YWB4 (Pbam, orthorhombic) | r²SCAN+rVV10 | magnetic moment: 0.00 μB/atom
tetragonal Ba2MgSi2O7, face: (1 0 0) | a search for surface states (r²SCAN) | calculated surface bandgap E_g: 3.93 eV
Li12OsMo5O24(1 0 1) surface (P1, triclinic) | r²SCAN | surface energy γ: 0.51 J m-2
TiSi2N4 (P63/mmc, hexagonal) | r²SCAN | volumetric mass density: 3.63 g/cm3 | energy relative to competing phases: 175 meV atom⁻¹ | E_coh: 5.99 eV per atom
AgReN2 (P-6m2, hexagonal) | r²SCAN | volume per atom: 11.7 Å3/atom
2H-YCuO2 (P63/mmc) | r²SCAN | E_form: -2.60 eV per atom
Ba3Bi2O (Cmcm, orthorhombic) | r²SCAN+rVV10 | volume per atom: 35.1 Å3/atom
Ti2Ir2SnS (I-42d, tetragonal) | HSE06 | calculated band-gap energy: 1.03 eV
Ba2LuSi2O2S4F3 (P4/mmm, tetragonal) | r²SCAN+U, at the ground state's structure | predicted Ce³⁺ 5d level position below the host CBM: 0.96 eV
Ba2Si3O8 (P21/c) | r²SCAN | volumetric mass density: 3.93 g/cm3 | E_coh: 6.33 eV per atom [expt.: density 3.93 g/cm³]
HfTa2O7 (Pnma, orthorhombic) | r²SCAN | shear modulus μ: 82 GPa | Young's modulus E: 210 GPa
W6Al2C5 (P63/mmc, hexagonal) | r²SCAN | magnetic moment: 0.00 μB/atom
InAlSb2 (P-4m2), pair: Al In | PET-MAD, in a cluster expansion on structures that the potential relaxed and DFT didn't (remark: not scaled to DFT) | antisite defect fraction x_AS(1000 K) from a DFT-scaled MLFF cluster expansion: 50 % | DFT-scaled ordering energy (ML potential cluster expansion): -4 meV atom⁻¹
MnTi2O6 (P21/c) | r²SCAN | E_form: -2.86 eV per atom
ThSiC2 (I-42d, tetragonal) | r²SCAN | shear modulus μ: 81 GPa | Young's modulus E: 209 GPa
BaAuC6 (Pmm2, orthorhombic) | r²SCAN+rVV10 | average surface energy of the equilibrium crystal shape: 0.67 J m-2 | largest {hkl} Wulff area fraction: 75 % | equilibrium crystal shape (ECS) flatness: 7.29 | crystal elongation from the Wulff construction: 1.08 | particle sphericity from the Wulff construction: 0.51 | formation energy E_f of 5 nm NPs: -0.045 eV per atom
CsMgF3 (Pm-3m, cubic) | r²SCAN | bulk modulus K: 73 GPa
Ir15Ga16 (R-3m, rhombohedral) | r²SCAN | volume per atom: 14.2 Å3/atom
La3Pt3Bi4 (I-43d, cubic) | r²SCAN+rVV10 | volumetric mass density: 11.60 g/cm3 | energy relative to competing phases: 9 meV atom⁻¹ | E_coh: 5.15 eV per atom | density of states at the Fermi energy: 0.76 per eV per atom
Mo16Ga5Al7B16 (Cmm2, orthorhombic) | r²SCAN | E_form: -0.36 eV per atom
C49 TiSi2(0 2 1) surface | PBEsol | surface energy γ: 1.83 J m-2
Ti36Si24N (P4/m, tetragonal), nonmagnetic calculation | r²SCAN | E_form: -0.83 eV per atom
Sr29La2O32 (I4/mmm, tetragonal) | HSE06 | calculated band-gap energy: 4.14 eV
VTeO4Cl (P21) | r²SCAN+D4 | volumetric mass density: 4.15 g/cm3 | energy relative to competing phases: 23 meV atom⁻¹